Relaxed structures from a DFT study of W on Hf's site near the interface of amorphous HfO2 on monolayer WSe2

They can include metastable forms and reference structures, such as a clean host or a free molecule. Learned potentials proposed many of the starting structures, and made any amorphous part.

A periodic cell (H8Hf49O104Se32W17), relaxed in r2SCAN+rVV10:
210
Lattice="13.1978 0 0 0 11.4296 0 0 0 20.1295" pbc="T T T"
Se 5.173 0.67 1.548
Se 6.84 3.497 1.526
Se 5.145 6.36 1.543
Se 8.511 6.384 1.527
Se 1.842 0.65 1.585
Se 8.516 0.657 1.551
Se 11.796 0.657 1.591
Se 0.234 3.495 1.59
Se 3.498 3.474 1.596
Se 10.175 3.488 1.568
Se 1.871 6.353 1.589
Se 11.809 6.352 1.568
Se 0.231 9.217 1.576
Se 3.49 9.239 1.568
Se 10.169 9.237 1.567
Se 6.87 9.25 1.553
W 5.189 2.563 3.22
W 8.499 2.56 3.212
W 3.518 5.397 3.232
W 6.842 5.419 3.166
W 10.149 5.406 3.212
W 1.88 8.266 3.245
W 5.178 8.294 3.179
W 8.507 8.284 3.208
W 11.79 8.256 3.24
W 3.516 11.128 3.212
W 10.145 11.133 3.242
W 6.846 11.154 3.21
W 1.869 2.537 3.275
W 11.788 2.548 3.267
W 0.228 5.401 3.256
W 0.226 11.113 3.266
Se 6.854 3.539 4.85
Se 5.197 6.384 4.817
Se 8.479 6.363 4.846
Se 1.891 0.621 4.925
Se 11.778 0.643 4.937
Se 5.176 0.652 4.861
Se 8.483 0.665 4.895
Se 0.224 3.509 4.939
Se 3.543 3.5 4.917
Se 10.121 3.518 4.902
Se 1.877 6.36 4.906
Se 11.769 6.355 4.915
Se 0.232 9.2 4.923
Se 3.55 9.223 4.887
Se 6.834 9.233 4.861
Se 10.136 9.22 4.904
H 5.857 6.585 7.041
H 2.858 5.614 7.195
H 8.532 7.061 7.319
H 0.439 0.307 7.528
O 5.674 3.034 7.585
O 1.03 2.028 7.742
O 3.58 6.063 7.657
O 0.165 10.82 7.707
W 6.057 1.318 7.944
O 10.983 2.5 7.85
O 6.213 6.245 7.877
O 8.46 7.748 7.997
O 2.839 9.329 8.152
O 4.153 0.861 8.262
O 7.85 1.316 8.369
O 13.128 4.972 8.508
O 1.068 7.625 8.51
Hf 12.759 3.077 8.591
Hf 5.067 4.697 8.829
O 6.105 10.955 8.825
O 11.988 8.619 8.904
O 3.194 3.786 9.029
O 10.726 6.361 9.028
Hf 2.488 1.879 9.058
Hf 3.003 7.443 9.077
Hf 0.697 9.611 9.103
Hf 10.077 8.229 9.324
O 5.011 8.449 9.321
Hf 4.071 10.373 9.287
Hf 10.036 2.083 9.465
Hf 6.878 7.532 9.457
O 8.789 3.761 9.624
Hf 12.786 6.64 9.55
O 9.9 11.314 9.732
O 2.17 11.376 9.764
O 8.21 9.226 9.88
Hf 7.845 11.23 9.918
O 11.924 1.346 10.169
O 0.932 2.907 10.193
O 5.59 3.352 10.169
O 6.595 5.684 10.216
O 4.101 5.952 10.209
O 11.314 3.611 10.363
Hf 9.948 5.192 10.627
O 1.7 6.228 10.563
O 2.35 9.025 10.573
O 8.913 7.063 10.775
O 13.134 10.565 10.911
O 8.372 1.482 11.028
Hf 2.479 4.346 10.963
O 3.205 2.101 11.097
Hf 7.302 3.343 11.058
O 0.005 8.016 11.161
O 10.583 9.025 11.217
O 4.349 10.766 11.332
Hf 11.255 11.126 11.296
O 11.643 6.062 11.387
O 6.46 7.917 11.585
O 7.105 10.54 11.694
Hf 12.748 2.66 11.778
Hf 1.778 10.999 11.819
Hf 5.305 6.093 11.894
Hf 1.802 7.738 12.109
Hf 8.525 8.772 12.087
O 8.915 4.362 12.156
O 0.975 4.229 12.343
Hf 4.456 1.323 12.405
O 6.368 1.948 12.413
O 3.828 4.699 12.396
O 3.899 7.806 12.43
O 0.802 1.222 12.648
O 11.273 1.304 12.595
O 6.418 4.526 12.575
Hf 11.782 7.657 12.641
Hf 5.34 9.393 12.611
O 9.42 10.671 12.883
O 1.465 9.486 13.132
Hf 7.696 0.53 13.183
O 3.023 0.187 13.335
O 11.873 3.721 13.313
O 9.829 8.075 13.519
O 0.516 7.091 13.569
O 5.642 11.306 13.624
O 7.238 8.974 13.731
O 12.021 9.505 13.697
O 8.655 2.249 13.81
O 3.744 2.488 13.976
Hf 7.909 4.224 13.965
Hf 0.123 5.047 14.104
O 8.048 6.237 14.134
O 11.511 6.206 14.146
O 5.289 6.336 14.07
Hf 10.628 2.407 14.208
Hf 4.326 4.375 14.416
Hf 1.926 1.524 14.462
O 2.716 5.613 14.568
O 4.874 9.012 14.621
O 0.734 3.109 14.808
Hf 10.338 9.981 14.768
O 10.546 0.581 15.104
O 6.275 3.876 15.089
Hf 6.694 7.558 15.094
Hf 0.42 9.342 15.099
O 7.708 0.029 15.159
O 9.678 4.267 15.152
Hf 9.824 6.491 15.169
Hf 3.565 7.302 15.245
O 1.239 11.248 15.429
Hf 5.64 10.768 15.575
O 2.238 8.691 15.768
O 10.22 8.324 15.988
O 11.531 2.608 16.091
O 0.004 5.15 16.112
O 11.998 10.175 16.151
O 5.245 7.129 16.42
O 2.317 2.083 16.472
O 4.242 4.009 16.537
O 7.987 6.878 16.473
O 13.162 7.864 16.63
O 6.684 9.395 16.626
O 6.066 1.161 16.701
O 4.023 11.098 16.809
O 8.136 2.886 16.898
Hf 0.266 3.214 16.882
Hf 11.437 0.578 17.044
Hf 8.268 0.802 17.034
O 2.991 6.561 17.044
O 9.599 10.669 16.997
Hf 6.196 3.391 17.08
O 10.239 5.849 17.11
Hf 10.132 3.742 17.252
Hf 1.944 0.136 17.398
O 0.1 1.178 17.578
Hf 12.435 6.171 17.808
Hf 1.744 7.994 17.803
O 9.989 1.67 17.935
Hf 10.654 8.997 17.859
Hf 3.212 3.124 18.086
O 11.939 4.133 18.13
O 6.475 5.135 18.057
Hf 4.742 6.444 18.216
Hf 8.154 6.424 18.343
O 1.399 9.931 18.284
O 1.417 3.757 18.376
Hf 5.05 0.525 18.458
O 7.304 0.043 18.613
Hf 6.997 9.419 18.598
O 5.214 2.599 18.684
O 8.833 8.417 18.658
O 11.591 10.644 18.745
O 3.097 1.132 18.795
O 11.399 7.527 18.838
O 9.032 4.586 18.926
O 0.833 6.613 18.851
O 6.447 7.475 18.933
O 3.638 8.046 18.928
H 12.505 10.507 19.044
O 3.608 4.971 19.147
H 2.688 5.295 19.24
H 4.121 8.888 19.159
O 5.196 10.092 19.17
H 8.516 3.991 19.485

A periodic cell (H8Hf49O104Se32W17, net moment 2 μB), relaxed in r2SCAN+rVV10:
210
Lattice="13.1978 0 0 0 11.4296 0 0 0 20.1295" pbc="T T T"
Se 6.945 3.487 1.537
Se 8.616 6.379 1.532
Se 1.978 0.635 1.622
Se 8.628 0.644 1.556
Se 11.919 0.646 1.598
Se 5.285 0.663 1.591
Se 0.352 3.49 1.593
Se 3.616 3.463 1.61
Se 10.288 3.486 1.561
Se 1.984 6.361 1.601
Se 5.255 6.356 1.555
Se 11.925 6.351 1.576
Se 0.352 9.217 1.594
Se 6.977 9.245 1.558
Se 10.281 9.231 1.573
Se 3.611 9.254 1.604
W 8.614 2.554 3.211
W 3.626 5.389 3.239
W 6.955 5.407 3.178
W 10.261 5.401 3.211
W 5.296 8.289 3.198
W 8.617 8.279 3.215
W 11.904 8.252 3.249
W 6.969 11.143 3.227
W 10.26 11.128 3.25
W 1.981 2.534 3.288
W 11.901 2.545 3.264
W 5.306 2.565 3.25
W 0.338 5.397 3.259
W 1.997 8.268 3.268
W 0.344 11.11 3.287
W 3.647 11.13 3.276
Se 5.306 6.369 4.823
Se 8.595 6.355 4.849
Se 11.889 0.646 4.942
Se 5.332 0.664 4.922
Se 8.606 0.665 4.903
Se 0.33 3.508 4.942
Se 3.644 3.498 4.927
Se 6.982 3.529 4.865
Se 10.234 3.515 4.898
Se 11.879 6.349 4.919
Se 1.984 6.352 4.91
Se 0.343 9.196 4.941
Se 3.672 9.208 4.921
Se 6.955 9.223 4.875
Se 10.248 9.214 4.911
Se 1.998 0.629 4.958
H 5.827 6.661 7.023
H 2.815 5.703 7.193
H 8.51 7.035 7.303
O 5.492 3.271 7.361
H 0.386 0.366 7.533
O 3.544 6.101 7.691
O 0.144 10.869 7.708
O 0.97 2.084 7.763
O 11.002 2.502 7.823
O 6.154 6.296 7.861
O 8.422 7.722 7.979
O 2.832 9.383 8.189
W 5.977 1.67 8.257
O 4.084 0.964 8.356
O 7.941 1.379 8.478
O 13.125 5.05 8.481
O 1.056 7.678 8.535
Hf 12.716 3.174 8.607
Hf 5.019 4.724 8.735
O 6.079 11.077 8.776
O 11.956 8.648 8.904
O 10.703 6.395 9.023
Hf 2.409 1.9 9.092
O 3.186 3.799 9.107
Hf 2.992 7.511 9.124
Hf 0.665 9.66 9.106
Hf 10.029 8.262 9.297
O 5.013 8.501 9.335
Hf 4.097 10.458 9.268
Hf 9.959 2.026 9.364
Hf 6.852 7.489 9.459
O 8.8 3.748 9.605
Hf 12.754 6.697 9.556
O 5.844 3.041 9.728
O 9.866 11.228 9.702
O 8.13 9.2 9.843
O 2.112 11.398 9.792
Hf 7.814 11.226 9.871
O 0.864 2.924 10.225
O 6.499 5.552 10.172
O 4.064 5.989 10.22
O 11.772 1.334 10.269
O 11.324 3.641 10.32
Hf 9.943 5.192 10.595
O 1.648 6.256 10.594
O 2.271 9.046 10.618
O 8.818 7.033 10.716
O 13.059 10.579 10.925
Hf 7.355 3.292 11.037
Hf 2.399 4.373 10.989
O 8.424 1.445 11.106
O 3.194 2.138 11.118
O 13.137 8.032 11.19
O 10.504 8.988 11.206
O 4.327 10.771 11.322
Hf 11.165 11.11 11.342
O 11.596 6.071 11.392
O 6.407 7.856 11.574
O 7.072 10.505 11.67
Hf 12.659 2.655 11.805
Hf 1.697 10.998 11.823
Hf 5.253 6.067 11.889
O 8.89 4.35 12.123
Hf 1.733 7.744 12.133
Hf 8.459 8.741 12.06
O 6.299 1.888 12.272
Hf 4.395 1.287 12.411
O 0.9 4.247 12.37
O 3.782 4.678 12.395
O 3.837 7.802 12.431
O 6.366 4.441 12.498
Hf 5.288 9.368 12.593
O 0.77 1.247 12.652
O 11.265 1.246 12.733
Hf 11.71 7.66 12.655
O 9.379 10.664 12.872
Hf 7.651 0.515 13.125
O 1.374 9.499 13.161
O 2.959 0.161 13.336
O 11.805 3.711 13.342
O 9.751 8.046 13.494
O 0.451 7.103 13.605
O 5.611 11.293 13.614
O 7.155 8.941 13.699
O 11.916 9.529 13.668
O 8.555 2.254 13.787
Hf 7.855 4.233 13.932
O 3.708 2.468 13.988
Hf 0.058 5.051 14.128
O 7.989 6.234 14.087
O 11.455 6.196 14.148
O 5.238 6.302 14.056
Hf 10.538 2.407 14.243
Hf 4.276 4.358 14.433
Hf 1.889 1.528 14.462
O 2.672 5.601 14.589
O 4.8 8.995 14.617
O 0.712 3.13 14.831
Hf 10.234 10.038 14.783
O 6.239 3.877 15.066
O 9.616 4.262 15.132
Hf 6.644 7.536 15.083
Hf 0.341 9.397 15.061
O 7.715 11.343 15.108
Hf 9.764 6.495 15.15
O 10.236 0.657 15.283
Hf 3.5 7.288 15.264
O 1.228 11.239 15.438
Hf 5.635 10.73 15.553
O 2.068 8.597 15.781
O 10.168 8.35 15.933
O 11.936 10.308 16.031
O 11.515 2.6 16.091
O 13.164 5.187 16.151
O 7.955 6.834 16.435
O 5.199 7.096 16.407
O 2.299 2.077 16.476
O 4.226 3.985 16.533
O 6.075 1.133 16.629
O 6.682 9.338 16.584
O 12.899 8.013 16.818
O 4.018 11.067 16.8
Hf 8.313 0.778 16.931
O 8.136 2.862 16.859
Hf 0.253 3.219 16.893
Hf 11.409 0.581 17.13
Hf 6.201 3.39 17.065
O 10.219 5.838 17.086
O 2.955 6.579 17.082
O 9.619 10.605 17.143
Hf 10.104 3.727 17.253
Hf 1.953 0.145 17.406
O 0.093 1.188 17.594
Hf 1.689 8.007 17.837
Hf 10.812 8.911 17.791
Hf 12.381 6.124 17.899
O 9.973 1.687 17.984
O 6.457 5.132 18.042
Hf 3.219 3.114 18.09
O 11.91 4.098 18.161
Hf 4.744 6.471 18.232
Hf 8.174 6.429 18.32
O 1.393 9.951 18.315
Hf 5.088 0.498 18.414
O 1.425 3.77 18.369
O 7.318 0.05 18.529
Hf 7.09 9.426 18.543
O 8.877 8.37 18.59
O 5.238 2.574 18.654
O 11.731 10.555 18.705
O 3.122 1.123 18.786
O 9.016 4.572 18.918
O 0.808 6.615 18.881
O 11.286 7.415 18.93
O 6.467 7.491 18.902
O 3.614 8.083 18.924
H 12.67 10.436 18.944
O 3.634 4.965 19.147
H 4.116 8.915 19.149
O 5.267 10.085 19.149
H 2.713 5.284 19.248
H 8.496 3.983 19.481

A periodic cell (H8Hf49O104Se32W17, charge -1, net moment 1 μB), relaxed in r2SCAN+rVV10:
210
Lattice="13.1978 0 0 0 11.4296 0 0 0 20.1295" pbc="T T T"
Se 8.626 0.618 1.549
Se 6.945 3.461 1.53
Se 5.255 6.327 1.548
Se 8.614 6.351 1.53
Se 1.974 0.613 1.613
Se 5.283 0.637 1.577
Se 11.915 0.621 1.593
Se 3.615 3.437 1.603
Se 0.352 3.463 1.591
Se 10.286 3.461 1.557
Se 1.982 6.333 1.593
Se 11.921 6.324 1.572
Se 0.348 9.191 1.588
Se 3.609 9.223 1.593
Se 6.976 9.216 1.552
Se 10.278 9.204 1.568
W 5.305 2.535 3.241
W 8.611 2.527 3.205
W 3.623 5.362 3.233
W 6.953 5.377 3.175
W 10.258 5.375 3.209
W 11.902 8.227 3.244
W 5.293 8.261 3.189
W 8.614 8.251 3.211
W 6.963 11.117 3.218
W 10.257 11.102 3.243
W 1.983 2.509 3.285
W 11.898 2.52 3.261
W 0.338 5.372 3.254
W 1.994 8.24 3.259
W 0.342 11.085 3.281
W 3.645 11.103 3.261
Se 5.301 6.338 4.813
Se 8.59 6.328 4.848
Se 5.322 0.634 4.909
Se 8.6 0.637 4.897
Se 11.886 0.62 4.937
Se 0.329 3.483 4.938
Se 3.653 3.472 4.928
Se 6.978 3.497 4.864
Se 10.23 3.487 4.894
Se 1.983 6.326 4.905
Se 11.879 6.323 4.915
Se 0.342 9.172 4.935
Se 3.669 9.183 4.912
Se 6.95 9.197 4.869
Se 10.246 9.189 4.906
Se 1.999 0.601 4.951
H 5.734 6.814 7.009
H 2.71 5.715 7.331
H 8.509 7.082 7.298
H 0.392 0.409 7.543
O 5.707 3.347 7.489
O 3.492 6.167 7.68
O 0.144 10.906 7.687
O 0.985 2.108 7.761
O 11.048 2.504 7.802
O 6.093 6.427 7.819
O 8.427 7.773 7.971
O 2.84 9.45 8.2
O 8.059 1.334 8.416
O 13.13 5.101 8.444
O 4.153 1.073 8.474
W 6.1 1.734 8.499
O 1.054 7.728 8.539
Hf 12.736 3.22 8.595
Hf 5 4.797 8.696
O 6.125 11.122 8.733
O 11.953 8.675 8.91
O 10.695 6.419 9.009
Hf 2.427 1.954 9.102
O 3.125 3.878 9.055
Hf 2.99 7.579 9.14
Hf 0.66 9.703 9.097
Hf 9.986 2.009 9.332
Hf 10.023 8.285 9.312
O 5 8.565 9.344
Hf 4.136 10.537 9.253
Hf 6.835 7.561 9.435
O 8.785 3.713 9.56
Hf 12.745 6.727 9.555
O 9.906 11.209 9.696
O 2.114 0.008 9.788
O 5.601 3.21 9.887
O 8.134 9.222 9.868
Hf 7.836 11.274 9.899
O 6.483 5.663 10.101
O 0.859 2.966 10.22
O 4.03 6.034 10.234
O 11.781 1.351 10.289
O 11.334 3.668 10.288
Hf 9.907 5.178 10.563
O 1.621 6.289 10.592
O 2.243 9.075 10.631
O 8.823 7.042 10.725
Hf 7.304 3.154 10.94
O 13.054 10.594 10.918
Hf 2.412 4.413 10.973
O 3.176 2.197 11.132
O 8.534 1.409 11.154
O 13.116 8.04 11.207
O 10.505 8.99 11.225
O 4.351 10.795 11.305
Hf 11.158 11.123 11.349
O 11.559 6.08 11.379
O 6.398 7.885 11.573
O 7.085 10.51 11.696
Hf 12.659 2.673 11.795
Hf 1.693 11.013 11.804
Hf 5.276 6.07 11.851
O 8.896 4.267 12.072
Hf 1.721 7.758 12.136
Hf 8.456 8.745 12.059
Hf 4.422 1.306 12.365
O 6.344 1.902 12.362
O 0.906 4.28 12.365
O 6.38 4.453 12.422
O 3.788 4.701 12.388
O 3.817 7.833 12.45
O 0.78 1.27 12.642
Hf 5.286 9.381 12.591
Hf 11.693 7.653 12.652
O 11.292 1.245 12.752
O 9.4 10.653 12.893
Hf 7.68 0.504 13.147
O 1.367 9.524 13.16
O 2.981 0.181 13.295
O 11.817 3.716 13.345
O 9.743 8.038 13.508
O 0.454 7.124 13.625
O 5.615 11.293 13.623
O 7.157 8.938 13.707
O 11.915 9.52 13.674
O 8.581 2.228 13.842
Hf 7.857 4.205 13.84
O 3.729 2.471 13.965
O 5.251 6.303 14.028
Hf 0.072 5.056 14.124
O 7.996 6.205 14.061
O 11.463 6.188 14.149
Hf 10.558 2.4 14.248
Hf 1.912 1.535 14.435
Hf 4.293 4.362 14.402
O 2.68 5.597 14.582
O 4.806 8.991 14.621
O 0.733 3.135 14.828
Hf 10.242 10.021 14.79
O 6.254 3.865 15.029
Hf 0.353 9.395 15.04
O 9.617 4.256 15.124
Hf 9.763 6.469 15.139
Hf 6.654 7.511 15.056
O 7.743 11.303 15.122
Hf 3.508 7.287 15.241
O 10.253 0.644 15.303
O 1.25 11.241 15.417
Hf 5.658 10.711 15.546
O 2.073 8.59 15.774
O 10.185 8.328 15.939
O 11.956 10.295 16.036
O 11.533 2.593 16.094
O 13.176 5.184 16.154
O 7.965 6.821 16.414
O 5.207 7.074 16.383
O 2.321 2.069 16.46
O 4.241 3.987 16.515
O 6.098 1.125 16.614
O 6.692 9.311 16.584
O 12.904 8 16.834
O 4.039 11.057 16.792
Hf 8.339 0.765 16.928
O 8.155 2.848 16.873
Hf 0.268 3.215 16.884
Hf 6.216 3.376 17.023
Hf 11.429 0.568 17.134
O 10.217 5.827 17.092
O 2.963 6.575 17.067
Hf 10.112 3.718 17.243
O 9.641 10.588 17.164
Hf 1.973 0.136 17.383
O 0.116 1.179 17.586
Hf 1.699 7.996 17.825
Hf 10.836 8.894 17.786
Hf 12.393 6.112 17.904
O 9.995 1.675 17.989
O 6.473 5.114 18.017
Hf 3.24 3.104 18.067
O 11.921 4.088 18.16
Hf 4.756 6.452 18.205
Hf 8.188 6.409 18.296
O 1.416 9.945 18.303
Hf 5.108 0.488 18.398
O 1.444 3.755 18.362
O 7.332 0.033 18.519
Hf 7.103 9.405 18.531
O 5.255 2.565 18.627
O 8.888 8.347 18.586
O 11.765 10.537 18.706
O 3.141 1.113 18.771
O 9.026 4.557 18.918
O 0.825 6.602 18.88
O 11.297 7.401 18.94
O 6.475 7.471 18.889
O 3.631 8.066 18.911
H 12.709 10.416 18.922
O 3.648 4.953 19.135
H 4.135 8.897 19.136
O 5.282 10.075 19.144
H 2.726 5.268 19.231
H 8.485 3.963 19.455

A periodic cell (H8Hf49O104Se32W17, charge -2), relaxed in r2SCAN+rVV10:
210
Lattice="13.1978 0 0 0 11.4296 0 0 0 20.1295" pbc="T T T"
Se 8.617 6.385 1.542
Se 1.98 0.646 1.632
Se 5.298 0.673 1.569
Se 8.625 0.661 1.567
Se 11.916 0.655 1.609
Se 0.358 3.494 1.615
Se 3.624 3.468 1.634
Se 6.945 3.484 1.558
Se 10.284 3.49 1.586
Se 1.993 6.358 1.607
Se 5.264 6.359 1.57
Se 11.924 6.352 1.593
Se 0.352 9.221 1.603
Se 10.284 9.24 1.581
Se 3.61 9.263 1.609
Se 6.984 9.252 1.565
W 8.607 2.557 3.242
W 6.966 5.409 3.193
W 10.255 5.41 3.229
W 5.295 8.301 3.203
W 8.624 8.287 3.224
W 6.961 11.161 3.233
W 1.988 2.537 3.309
W 5.312 2.54 3.269
W 11.902 2.548 3.282
W 0.348 5.406 3.274
W 3.632 5.398 3.257
W 1.996 8.265 3.27
W 11.903 8.258 3.259
W 0.342 11.115 3.294
W 3.671 11.15 3.269
W 10.256 11.136 3.259
Se 5.315 6.383 4.831
Se 8.586 0.67 4.935
Se 6.972 3.521 4.909
Se 10.237 3.522 4.917
Se 1.991 6.362 4.928
Se 8.595 6.367 4.87
Se 11.881 6.357 4.932
Se 0.346 9.2 4.945
Se 3.672 9.223 4.921
Se 6.955 9.234 4.881
Se 10.249 9.223 4.926
Se 2.009 0.624 4.966
Se 11.887 0.648 4.956
Se 5.359 0.662 4.961
Se 0.335 3.515 4.958
Se 3.66 3.504 4.951
H 5.763 6.606 7.05
H 2.756 5.602 7.284
H 8.469 7.07 7.303
H 0.341 0.342 7.55
O 3.504 6.078 7.671
O 0.08 10.846 7.709
O 0.936 2.046 7.756
O 10.987 2.508 7.796
O 5.795 3.139 7.754
O 6.12 6.273 7.888
O 8.382 7.759 7.977
W 6.094 1.387 8.105
O 2.772 9.369 8.143
O 4.073 0.922 8.288
O 8.157 1.159 8.296
O 13.076 5.033 8.453
O 1.003 7.657 8.519
Hf 12.682 3.147 8.606
Hf 4.971 4.718 8.85
O 6.052 10.955 8.753
O 11.914 8.625 8.904
Hf 2.421 1.893 9.041
O 3.074 3.826 9.023
O 10.638 6.379 8.982
Hf 2.95 7.499 9.075
Hf 0.622 9.636 9.103
Hf 4.035 10.443 9.233
Hf 9.882 1.966 9.291
Hf 9.985 8.258 9.318
O 4.942 8.489 9.293
Hf 6.8 7.545 9.445
O 8.705 3.688 9.545
Hf 12.699 6.668 9.537
O 9.878 11.182 9.742
O 2.082 11.385 9.749
O 8.11 9.21 9.872
Hf 7.804 11.271 9.864
O 11.749 1.349 10.247
O 0.833 2.915 10.212
O 6.549 5.671 10.201
O 4.033 6.04 10.215
O 11.293 3.67 10.318
O 5.329 3.485 10.351
Hf 9.861 5.151 10.528
O 1.617 6.234 10.574
O 2.266 9.039 10.578
O 8.832 7.054 10.745
O 13.054 10.585 10.912
Hf 7.184 3.266 10.962
Hf 2.386 4.35 10.973
O 8.408 1.439 11.086
O 3.084 2.087 11.1
O 13.123 8.026 11.164
O 10.506 8.989 11.224
O 4.321 10.78 11.29
Hf 11.157 11.116 11.337
O 11.519 6.089 11.353
O 6.368 7.901 11.571
O 7.065 10.512 11.699
Hf 12.625 2.662 11.771
Hf 1.696 11.042 11.786
Hf 5.247 6.066 11.868
O 8.781 4.32 12.044
Hf 1.734 7.743 12.096
Hf 8.446 8.761 12.056
Hf 4.416 1.314 12.326
O 6.332 1.924 12.369
O 0.879 4.244 12.351
O 3.711 4.755 12.409
O 3.811 7.828 12.459
O 0.757 1.254 12.649
O 6.302 4.483 12.596
Hf 11.692 7.655 12.618
Hf 5.275 9.39 12.599
O 11.277 1.244 12.734
O 9.396 10.669 12.88
Hf 7.665 0.519 13.121
O 1.378 9.52 13.124
O 2.984 0.193 13.288
O 11.787 3.72 13.326
O 9.75 8.07 13.514
O 0.469 7.08 13.57
O 5.602 11.311 13.613
O 7.156 8.946 13.71
O 11.934 9.518 13.652
O 8.602 2.242 13.806
O 3.735 2.488 13.925
Hf 7.877 4.215 13.882
Hf 0.044 5.046 14.103
O 8.012 6.224 14.087
O 11.456 6.201 14.127
O 5.252 6.348 14.051
Hf 10.562 2.391 14.248
Hf 1.92 1.553 14.416
Hf 4.36 4.362 14.377
O 2.737 5.564 14.639
O 4.806 9.011 14.633
O 0.713 3.132 14.812
Hf 10.265 10.016 14.767
Hf 0.378 9.424 15.012
O 6.301 3.881 15.09
O 9.636 4.259 15.133
Hf 9.774 6.488 15.149
Hf 6.664 7.534 15.077
O 7.726 11.346 15.111
O 10.251 0.64 15.297
Hf 3.526 7.273 15.253
O 1.272 11.25 15.399
Hf 5.66 10.734 15.544
O 2.059 8.569 15.756
O 10.197 8.342 15.941
O 11.975 10.311 16.007
O 11.537 2.59 16.092
O 13.161 5.189 16.135
O 2.324 2.084 16.44
O 7.976 6.836 16.438
O 5.222 7.093 16.411
O 4.272 3.97 16.509
O 6.101 1.136 16.637
O 6.706 9.34 16.588
O 12.894 8.008 16.846
O 4.042 11.073 16.793
Hf 8.346 0.767 16.93
O 8.171 2.847 16.884
Hf 0.274 3.221 16.87
Hf 11.437 0.57 17.126
Hf 6.236 3.394 17.07
O 10.236 5.832 17.088
O 2.976 6.591 17.09
Hf 10.124 3.722 17.247
O 9.655 10.596 17.168
Hf 1.988 0.152 17.371
O 0.126 1.188 17.571
Hf 1.696 8.005 17.821
Hf 10.849 8.897 17.791
Hf 12.397 6.117 17.902
O 10.011 1.677 17.989
Hf 3.25 3.121 18.054
O 6.481 5.136 18.054
O 11.934 4.088 18.156
Hf 4.763 6.481 18.235
O 1.455 3.781 18.334
Hf 8.198 6.429 18.322
O 1.421 9.959 18.283
Hf 5.115 0.505 18.413
O 7.346 0.048 18.53
Hf 7.112 9.426 18.543
O 8.898 8.367 18.592
O 5.254 2.579 18.654
O 11.792 10.539 18.692
O 3.141 1.133 18.76
O 9.043 4.571 18.92
O 0.827 6.613 18.879
O 11.292 7.395 18.94
O 6.487 7.495 18.906
O 3.624 8.089 18.925
H 12.738 10.418 18.901
O 3.661 4.96 19.137
O 5.286 10.088 19.14
H 2.74 5.274 19.242
H 4.124 8.92 19.156
H 8.533 3.984 19.494
